Simulation summary

When SiH₄* → SiH₃* + H* on Mo(110) precovered with 4.5 N(CH₃)₂/nm² (lateral cell area: 1.12 nm²) is calculated with harmonic transition-state theory on rev-vdW-DF2 (remark: this method missed its lab check on clean surfaces' barriers; the layer rearranges into a higher form than its reference, and a lower one may exist; an adsorbed state may be short-lived; it may split as it lands), the log10 of the forward rate coefficient in s⁻¹ at 200 °C is 12.2, the log10 of the forward rate coefficient in s⁻¹ at 300 °C is 12.4 and the log10 of the forward rate coefficient in s⁻¹ at 400 °C is 12.5.
We ran harmonic transition-state theory on optB88-vdW//rev-vdW-DF2 on SiH₃OC(CF₃)(CHC(CF₃)(O))(a) → SiH₂OC(CF₃)(CHC(CF₃)(O))(a) + H(a) on rhodium(211) (remark: the same calculation in rev-vdW-DF2 missed its lab check on barriers; a much lower path may exist; it probably has a faster way to split; no saddle was found on the path; further bonds break past the saddle) and found that its log10 of the forward rate coefficient in s⁻¹ at 200 °C is -7.0, its log10 of the forward rate coefficient in s⁻¹ at 300 °C is -3.1, its log10 of the forward rate coefficient in s⁻¹ at 400 °C is -0.4, its log10 of the reverse rate coefficient in s⁻¹ per surface site at 300 °C, for unit coverages of the reacting species is -12.9 and its base-10 logarithm of the reactive sticking coefficient at 300 °C is -0.5.
We ran harmonic transition-state theory on rev-vdW-DF2 on the reaction Ru(dmbd)(CO)3* → Ru(CO)3* + dmbd* on Ru(0001) precovered with 7.5 H per nm² (1.59 nm² cell, dmbd: 2,3-dimethylbutadiene) (remark: this method missed its lab check on clean surfaces' barriers; a ligand is bound by another atom than usual; DFT didn't follow the whole path; may be too fast, as any rise to the separated fragments isn't counted) and found that its log10 of the forward rate coefficient in s⁻¹ at 200 °C is -0.2, its log10 of the forward rate coefficient in s⁻¹ at 300 °C is 2.2 and its log10 of the forward rate coefficient in s⁻¹ at 400 °C is 4.0.
We ran harmonic transition-state theory on rev-vdW-DF2 on the reaction Ir(EtCp)(cod)* + O* → Ir(cod)* + cyclo[C(CH2CH3)(O)CHCHCHCH]* on Ir(111) (cod: 1,5-cyclooctadiene) (remark: this method missed its lab check on barriers; DFT didn't follow the whole path) and found that its log10 k_fwd (s⁻¹ per site, unit coverages) at 200 °C is 7.5, its log10 k_fwd (s⁻¹ per site, unit coverages) at 300 °C is 8.3, its log10 k_fwd (s⁻¹ per site, unit coverages) at 400 °C is 8.9 and its log10 of the reverse rate coefficient in s⁻¹ per surface site at 300 °C, for unit coverages of the reacting species is -12.3.
We ran harmonic transition-state theory on RPBE//rev-vdW-DF2 on CH₃(ads) → CH₂(ads) + H(ads) on hexagonal MoSi₂(101̄1) (Si termination) and found that its log10 of the forward rate coefficient in s⁻¹ at 200 °C is 2.3, its log10 of the forward rate coefficient in s⁻¹ at 300 °C is 4.1, its log10 of the forward rate coefficient in s⁻¹ at 400 °C is 5.3 and its log10 of the reverse rate coefficient in s⁻¹ per surface site at 300 °C, for unit coverages of the reacting species is 4.7.
We ran harmonic transition-state theory on rev-vdW-DF2 on the reaction Ti(CH3)2(Cp)* → Ti(CH3)2* + (Cp)* on Al-terminated Al3Ti(110) (remark: this method missed its lab check on barriers; only an estimate, as no saddle converged) and found that its log10 of the forward rate coefficient in s⁻¹ at 200 °C is 0.9, its log10 of the forward rate coefficient in s⁻¹ at 300 °C is 3.0, its log10 of the forward rate coefficient in s⁻¹ at 400 °C is 4.5 and its log10 of the reverse rate coefficient in s⁻¹ per surface site at 300 °C, for unit coverages of the reacting species is 6.1.
We ran harmonic transition-state theory on r2SCAN+rVV10//rev-vdW-DF2 on (CH₃)₃CN* → CH₃C(CH₂)(CH₃)N* + H* on the Si-terminated TaSi₂(101̄2) surface (remark: the same calculation in rev-vdW-DF2 missed its lab check on barriers; the surface itself rearranges) and found that its log10 of the forward rate coefficient in s⁻¹ at 200 °C is -3.2, its log10 of the forward rate coefficient in s⁻¹ at 300 °C is -0.4, its log10 of the forward rate coefficient in s⁻¹ at 400 °C is 1.5 and its log10 of the reverse rate coefficient in s⁻¹ per surface site at 300 °C, for unit coverages of the reacting species is -4.8.